DFT results

The reaction AsH3(g) → AsH2* + H* (dissociative adsorption) at the two atoms of one dimer (bare Ge and bare Ge) on clean Ge(3 ML)/Si(001)-(2×1) (2.36 nm² slab cell) was studied in rev-vdW-DF2//r2SCAN+rVV10 (remark: not checked against measurements), where its binding energy before reaction (negative if bound) equals -0.62 eV and its overall reaction energy, from the separated reactants to the product equals -1.36 eV.
The etch step (*Si)2(*SiF)SiF + NH3(g) → (*Si)2(*SiF)Si(NH2) + HF(g) (NH3 replacing F) on F-terminated Si(100)-(2×1) (one F per dimer atom) (periodic slab with a lateral area of 1.18 nm²) was studied in r2SCAN+rVV10 (remark: not checked against measurements), where its binding energy of the reactant to the surface (negative if bound) equals -0.60 eV, its ΔE<sub>rxn</sub> with reactants and products at infinite separation equals 0.56 eV, its ΔE<sub>rxn</sub> from isolated reactants to adsorbed products (before desorption) equals -0.03 eV and its desorption energy of the gas-phase product equals 0.59 eV.
Within r2SCAN+rVV10, the reaction W(CO)6 → W(CO)5* + CO (neutral ligand's displacement) on hydroxylated (101) surface of α-cristobalite SiO<sub>2</sub>, 4.9 OH nm⁻², all single silanols (1.63 nm² slab cell) (remark: not checked against measurements) is found to have a binding energy before reaction (negative if bound) of -0.56 eV, an energy of the separated products relative to the separated reactants of 0.63 eV, an energy of reaction from isolated reactants to adsorbed products, before any product desorbs of 0.27 eV and a product desorption energy of 0.36 eV.
The reaction N-H* + W(NtBu)2(NMe2)2 → N-W(NtBu)2(NMe2)* + HNMe2 (first ligand exchange) on β-Si3N4(0001) with 6.0 NH2 and 6.0 NH per nm² (1.50 nm² cell) was studied in HSE06-D3(BJ)//r2SCAN+rVV10 (remark: not checked against measurements), where its binding energy before reaction (negative if bound) equals -0.91 eV, its energy of the separated products relative to the separated reactants equals -0.82 eV, its reaction energy at the most stable site found, from separated reactants to separated products equals -0.93 eV, its energy of reaction from isolated reactants to adsorbed products, before any product desorbs equals -0.70 eV and its product desorption energy equals -0.12 eV.
Within HSE06-D3(BJ)//r2SCAN+rVV10, the reaction NH3(g) + H* → NH2* + H2(g) (exchange with a surface group; the two bonds swap partners) at a surface Si atom at a step's edge on H-covered 4H-SiC(000-1) surface with steps one bilayer high (2.62 nm² slab cell) (remark: not checked against measurements) is found to have a binding energy before reaction (negative if bound) of -0.24 eV, an energy of the separated products relative to the separated reactants of -0.30 eV, an energy of reaction from isolated reactants to adsorbed products, before any product desorbs of -0.38 eV and a product desorption energy of 0.08 eV.
Within HSE06-D3(BJ)//r2SCAN+rVV10, the reaction GeH4(g) → GeH3* + H* (dissociative adsorption) at the two atoms of one dimer (bare Ge and bare Ge) on clean germanium (001) 2×1 surface under an equibiaxial in-plane strain of −3.0% (2.41 nm² slab cell) (remark: not checked against measurements) is found to have a binding energy before reaction (negative if bound) of -0.45 eV and an overall reaction energy, from the separated reactants to the product of -1.73 eV.
Within RPBE//r2SCAN+rVV10, the etch step *HfF5 + HCl(g) → *HfF5-Cl + H (on 1 O) (HCl splitting its H-Cl bond) on a-HfO<sub>2</sub> surface, F surface density 6.7 nm⁻² (at a site where one Hf atom starts bonded to F at 1.89, F at 2.06, F at 2.09, F at 2.15, F at 2.16, O at 1.96 Å, 1.19 nm² cell) (remark: not checked against measurements; one patch of a glass that a learned potential made; one site of one small amorphous model; the surface is metastable, as it has a lower form) is found to have an initial-state adsorption energy E<sub>ads</sub> (negative values indicate binding) of 0.12 eV and a reaction energy ΔE<sub>r</sub> from the isolated reactants to the product of 0.21 eV.